Simulation summary

Pb₂MgSn₂S₅ (R3̄m) / HSE06 / heat of formation: -0.64 eV atom⁻¹
1T-NbSe₂ (P3̄m1) / r2SCAN+rVV10 / D(E) averaged from about 0.4 eV below to about 0.4 eV above EF: 0.541 states/eV per atom
ScCu2InO4 (P-3m1) / v2-sregTM / calculated energy band gap: 0.86 eV
ZnAl₂Se₄ (P4̄2m), +1.5% uniaxial strain along [110], other dimensions held / HISS / calculated energy band gap: 3.44 eV [measured: unstrained ZnAl2Se4 (I-4): band gap 3.5 eV (single crystal, 298 K)]